First-principles data

We ran r2SCAN+rVV10 on the band of the skeletal bend at CH bonded to two C and O (mixed with the skeletal bend at Hf bonded to five O; the lower in wavenumber of 2 such; one mode per cell) at the reacting site after the step O-H* + Hf(OiPr)4 → O-Hf(OiPr)3* + iPrOH on α-cristobalite SiO2(101) with 4.9 single silanols per nm² (1.6 nm² cell) (remark: such values missed their lab check in r2SCAN+rVV10; the product may have lower forms) and found that its harmonic wavenumber is 348 cm-1 and its harmonic wavenumber with D in place of H is 301 cm-1.